At the DFT-r2SCAN level, K₃LiMo₂O₈ (space group P3̄m1) shows an average atomic basin volume of potassium from Bader analysis of 18.7 Å^3, an average atomic basin volume of lithium from Bader analysis of 3.5 Å^3, an average atomic basin volume of molybdenum from Bader analysis of 10.9 Å^3 and an average atomic basin volume of oxygen from Bader analysis of 17.6 Å^3.
According to DFT-r2SCAN, PbSi₇P₁₀ (space group P1) has an average atomic basin volume of lead from Bader analysis of 29.1 Å^3, an average atomic basin volume of silicon from Bader analysis of 9.0 Å^3 and an average atomic basin volume of phosphorus from Bader analysis of 27.8 Å^3.
According to r²SCAN+U, Sr2Cr(CO3)F5 (space group P21/c) has an average atomic basin volume of strontium from Bader analysis of 16.6 Å^3, an average atomic basin volume of chromium from Bader analysis of 7.4 Å^3, an average atomic basin volume of carbon from Bader analysis of 3.2 Å^3, an average atomic basin volume of oxygen from Bader analysis of 15.1 Å^3 and an average atomic basin volume of fluorine from Bader analysis of 14.1 Å^3.
According to DFT-r2SCAN, AgHg₂GaF₈ (space group C2/m) has an average atomic basin volume of silver from Bader analysis of 20.8 Å^3, an average atomic basin volume of mercury from Bader analysis of 18.7 Å^3, an average atomic basin volume of gallium from Bader analysis of 6.5 Å^3 and an average atomic basin volume of fluorine from Bader analysis of 14.0 Å^3.
At the DFT-r2SCAN level, Ni₁₅GeSi₄ (space group P4/mmm) shows an average atomic basin volume of nickel from Bader analysis of 10.4 Å^3, an average atomic basin volume of germanium from Bader analysis of 12.2 Å^3 and an average atomic basin volume of silicon from Bader analysis of 10.7 Å^3.
At the r²SCAN+rVV10 level, C₂₀H₁₆F₂Ge (space group Cc) shows an average atomic basin volume of germanium from Bader analysis of 11.9 Å^3, an average atomic basin volume of carbon from Bader analysis of 12.0 Å^3, an average atomic basin volume of hydrogen from Bader analysis of 6.8 Å^3 and an average atomic basin volume of fluorine from Bader analysis of 16.2 Å^3.
At the DFT-r2SCAN level, Co₃Pt₂ (space group Fdd2) shows an average atomic basin volume of cobalt from Bader analysis of 10.1 Å^3 and an average atomic basin volume of platinum from Bader analysis of 17.3 Å^3.
According to DFT-r2SCAN, CaAu₂S₂ (space group I4₁/amd) has an average atomic basin volume of calcium from Bader analysis of 14.1 Å^3, an average atomic basin volume of gold from Bader analysis of 24.1 Å^3 and an average atomic basin volume of sulfur from Bader analysis of 24.7 Å^3.
According to r²SCAN+U, ZnMnSnF₆ (space group P3̄1c) has an average atomic basin volume of zinc from Bader analysis of 8.6 Å^3, an average atomic basin volume of manganese from Bader analysis of 10.1 Å^3, an average atomic basin volume of tin from Bader analysis of 20.2 Å^3 and an average atomic basin volume of fluorine from Bader analysis of 15.3 Å^3.
At the DFT-r2SCAN level, Ta2Be3Al (space group P63/mmc) shows an average atomic basin volume of tantalum from Bader analysis of 17.8 Å^3, an average atomic basin volume of beryllium from Bader analysis of 7.5 Å^3 and an average atomic basin volume of aluminum from Bader analysis of 16.8 Å^3.
At the r²SCAN+rVV10 level, C₁₀H₇NO₂ (space group P1̄) shows an average atomic basin volume of carbon from Bader analysis of 9.7 Å^3, an average atomic basin volume of hydrogen from Bader analysis of 6.1 Å^3, an average atomic basin volume of oxygen from Bader analysis of 16.8 Å^3 and an average atomic basin volume of nitrogen from Bader analysis of 15.5 Å^3.
According to r²SCAN+rVV10, BaCeCuSe₃ (space group Cmcm) has an average atomic basin volume of barium from Bader analysis of 27.1 Å^3, an average atomic basin volume of cerium from Bader analysis of 20.5 Å^3, an average atomic basin volume of copper from Bader analysis of 15.2 Å^3 and an average atomic basin volume of selenium from Bader analysis of 33.2 Å^3.
According to DFT-r2SCAN, Ca₂Pd₄CuGa₃ (space group P4̄m2) has an average atomic basin volume of calcium from Bader analysis of 13.8 Å^3, an average atomic basin volume of palladium from Bader analysis of 22.4 Å^3, an average atomic basin volume of copper from Bader analysis of 15.2 Å^3 and an average atomic basin volume of gallium from Bader analysis of 16.8 Å^3.
At the r²SCAN+rVV10 level, Ba₂InSe₄ (space group P1̄) shows an average atomic basin volume of barium from Bader analysis of 27.6 Å^3, an average atomic basin volume of indium from Bader analysis of 20.1 Å^3 and an average atomic basin volume of selenium from Bader analysis of 36.4 Å^3.
According to r²SCAN+rVV10, C₁₈H₂₀Li₂O₁₂ (space group P1̄) has an average atomic basin volume of lithium from Bader analysis of 3.0 Å^3, an average atomic basin volume of hydrogen from Bader analysis of 4.6 Å^3, an average atomic basin volume of carbon from Bader analysis of 8.6 Å^3 and an average atomic basin volume of oxygen from Bader analysis of 17.3 Å^3.
According to DFT-r2SCAN, Gd₅Au₂Sb (space group I4/mcm) has an average atomic basin volume of gadolinium from Bader analysis of 22.4 Å^3, an average atomic basin volume of gold from Bader analysis of 32.3 Å^3 and an average atomic basin volume of antimony from Bader analysis of 41.7 Å^3.
At the DFT-r2SCAN level, Nb₃Mo₃B₄ (space group Amm2) shows an average atomic basin volume of niobium from Bader analysis of 12.2 Å^3, an average atomic basin volume of molybdenum from Bader analysis of 14.3 Å^3 and an average atomic basin volume of boron from Bader analysis of 10.2 Å^3.
At the DFT-r2SCAN level, Ni5GaAl2 (space group Cmmm) shows an average atomic basin volume of nickel from Bader analysis of 13.6 Å^3, an average atomic basin volume of gallium from Bader analysis of 12.1 Å^3 and an average atomic basin volume of aluminum from Bader analysis of 5.4 Å^3.
According to r²SCAN+rVV10, C₁₀H₁₀O₄ (space group P1̄) has an average atomic basin volume of carbon from Bader analysis of 9.1 Å^3, an average atomic basin volume of hydrogen from Bader analysis of 5.7 Å^3 and an average atomic basin volume of oxygen from Bader analysis of 16.1 Å^3.
According to DFT-r2SCAN, Sc₃OsC₄ (space group Immm) has an average atomic basin volume of scandium from Bader analysis of 9.3 Å^3, an average atomic basin volume of osmium from Bader analysis of 17.2 Å^3 and an average atomic basin volume of carbon from Bader analysis of 11.7 Å^3.
At the DFT-r2SCAN level, Y₂Ag₂Sn₃ (space group Cmcm) shows an average atomic basin volume of yttrium from Bader analysis of 18.1 Å^3, an average atomic basin volume of silver from Bader analysis of 21.1 Å^3 and an average atomic basin volume of tin from Bader analysis of 30.3 Å^3.
According to DFT-r2SCAN, Ca2FeB10 (space group Pbam) has an average atomic basin volume of calcium from Bader analysis of 12.3 Å^3, an average atomic basin volume of iron from Bader analysis of 11.1 Å^3 and an average atomic basin volume of boron from Bader analysis of 9.6 Å^3.
At the DFT-r2SCAN level, Sc₂Pt₄GaSi₃ (space group P4̄m2) shows an average atomic basin volume of scandium from Bader analysis of 11.4 Å^3, an average atomic basin volume of platinum from Bader analysis of 23.3 Å^3, an average atomic basin volume of gallium from Bader analysis of 12.4 Å^3 and an average atomic basin volume of silicon from Bader analysis of 11.9 Å^3.
According to r²SCAN+rVV10, Ca₂Ag₂BiSb (space group Pm) has an average atomic basin volume of calcium from Bader analysis of 14.5 Å^3, an average atomic basin volume of silver from Bader analysis of 24.8 Å^3, an average atomic basin volume of bismuth from Bader analysis of 40.9 Å^3 and an average atomic basin volume of antimony from Bader analysis of 39.3 Å^3.